DFT results

According to DD-PBE0 on HSE06 geometries, Ga on Zr's site next to Ta on Zr's site in monoclinic ZrO2 [P21/c] (charge +1, spin 1/2, about C1 symmetry, nucleus: Ta with 7 O at 1.95 to 2.26 Å, part of the defect, 4.1 Å from the atom with the most spin) (remark: transition-metal guests' couplings missed their lab check; a lower, rearranged state exists; the PAW potential made test molecules' isotropic parts too large; the isotropic part lacks core polarization) has a Fermi contact term of the ¹⁸¹Ta hyperfine coupling of 0.76 MHz.